Calculated properties

When the AlHgAg (10-11) surface (P-3m1) is calculated with r²SCAN, the surface energy is 0.50 J/m2.